Simulation summary

Task: estimate the r2SCAN result for Ba2ZrTaO6(110) surface (Fm-3m).
Answer: work function 3.6 eV

Q: What does r2SCAN give for B1 zirconium monocarbide(100) surface?
A: The work function is 4.1 eV.
In the lab, ZrC (Fm-3m) shows a work function of 3.8 eV.

Task: estimate the r2SCAN result for TbNiP(0001) surface (P63/mmc) (spin polarisation off).
Answer: work function 2.6 eV

Task: estimate the r2SCAN result for LiNi2Ga3(110) surface (P4/mmm) (spin polarisation off).
Answer: work function 4.2 eV

Q: What does r2SCAN give for the (10-14) surface of HfTa2AlB4 (P63/mmc)?
A: The work function is 4.3 eV.

Q: What does PBEsol give for Ta6In3C4(0001) surface (P-6m2)?
A: The work function is 4.1 eV.

Task: estimate the r2SCAN result for Ta2MnCo3(11-23) surface (R-3m).
Answer: work function 4.5 eV

Q: What does r2SCAN give for the (11-3) surface of MgTi8O6 (P2/m)?
A: The work function is 3.5 eV.

Task: estimate the r2SCAN result for the (012) surface of MgOsB2 (Pnma).
Answer: work function 3.9 eV

Task: estimate the r2SCAN result for Zr4Fe3RuGe4(001) surface (P-42m).
Answer: work function 3.0 eV

Task: estimate the r²SCAN+rVV10 result for BiW2O7(001) surface (I4/mmm).
Answer: work function 6.3 eV

Q: What does r2SCAN give for TaPd2(110) surface (Cmcm)?
A: The work function is 3.9 eV.

Task: estimate the r2SCAN result for Ti3Al25(0001) surface (R-3m).
Answer: work function 3.9 eV

Q: What does r2SCAN give for Ru3Zn(001) surface (P21/m)?
A: The work function is 4.7 eV.

Q: What does r2SCAN give for the (001) surface of ScZrFe2GeSi (Pmma)?
A: The work function is 2.8 eV.

Q: What does r2SCAN give for Ac3Cu4Si4(015) surface (Immm)?
A: The work function is 3.5 eV.

Task: estimate the r2SCAN result for Ta3Re2C(210) surface (P4132).
Answer: work function 4.0 eV

Q: What does r2SCAN give for the (310) surface of Hf2Ni (I4/mcm) (no spin)?
A: The work function is 3.8 eV.

Q: What does PBEsol give for Cu4S3(0001) surface (R-3m)?
A: The work function is 5.2 eV.

Task: estimate the r2SCAN result for Hf4Ge2N3(0001) surface (P-3m1).
Answer: work function 5.5 eV

Q: What does LDA give for TiAl2Ge(110) surface (I4/mmm)?
A: The work function is 4.2 eV.

Task: estimate the r2SCAN result for MgCu2Si2(112) surface (I4/mmm).
Answer: work function 4.7 eV

Task: estimate the r2SCAN result for W3Mo3Al2(0001) surface (R32).
Answer: work function 4.3 eV

Q: What does LDA give for Hf4Cd3PbN2(0001) surface (P-3m1)?
A: The work function is 4.4 eV.

Task: estimate the LDA result for CoIr2(10-10) surface (P63/mmc).
Answer: work function 5.6 eV

Task: estimate the r2SCAN result for Li3Ta8Os3Ir5Sn5Ge3(010) surface (Pmm2).
Answer: work function 4.2 eV

Q: What does r2SCAN give for Ti6Ru7Be(21-34) surface (R-3)?
A: The work function is 3.9 eV.

Task: estimate the r2SCAN result for BaTi6Tc4Bi2(001) surface (P4/mmm).
Answer: work function 1.4 eV

Task: estimate the r2SCAN result for Ta5Zn(103) surface (P4/mmm).
Answer: work function 4.7 eV

Task: estimate the r2SCAN result for Sc4WRu5(130) surface (P4/m).
Answer: work function 4.2 eV

Task: estimate the r2SCAN result for MgRuRhIrGeSi(001) surface (Pnma).
Answer: work function 4.5 eV

Task: estimate the PBEsol result for Ni2CuZn2Si(103) surface (P4/mmm) (spin polarisation off).
Answer: work function 4.9 eV